crystal; system; functional; remark; result
added Y atom in a-W39Si23N38; relaxed from the largest voids, site-averaged; r2SCAN; "this method missed its lab check; a learned potential made the glass; a lower path may be missing; the glass settled further at some sites; single hops understate the barrier to diffusion"; minimum single-hop barrier 2.69 eV
hydroxylated (0001) surface of α-Al2O3 at a bridging OH coverage of 15.3 nm⁻²; "band of the bend of OH bonded to two Al (mixed with the symmetric N-C stretch of CH3 bonded to N; rock of CH3 bonded to N; the higher in wavenumber of 2 such; one mode per cell) at the reacting site after the step O-H* + SiMe2(NMe2)2 → O-SiMe2(NMe2)* + HNMe2, cell covering 1.4 square nanometres"; PBEsol; "such values missed their lab check in r2SCAN+rVV10; the product may have lower forms"; harmonic frequency 1024 cm⁻¹
Ge-I; substitutional carbon next to interstitial fluorine, at the measured lattice, charge -1, C2v symmetry, local vibrational mode: the 2nd highest of 3; r2SCAN; the cell may be too small; "fraction of the mode's kinetic energy localized on the defect's C atom 0.94; higher of the kinetic energy distribution (KED) fractions for the 2 germanium atoms 2.09 Å from the defect's carbon 0.03; squared amplitude of the normalised mass-weighted eigenvector on a Ge atom 2.09 Å from the defect C, smaller of 2 such values 0.03; angular deviation from ⟨110⟩ of the motion of the carbon atom in the defect 0 °"
clean (101)-oriented anatase-type TiO2 surface; "surface Ti atom (bonded to 5 O, and to F of the adsorbate; 0.7 Å below the adsorbate-free surface's top heavy atom) beside intact adsorbed XeF2, adsorbed at an areal density of 0.86/nm²"; r2SCAN+rVV10; at best metastable, as a reacted form is lower; "minimum bond distance r_min(Ti–O) 1.83 Å; d_max(Ti–O) 2.06 Å; substrate–adsorbate bond distance d(Ti–F) 2.17 Å"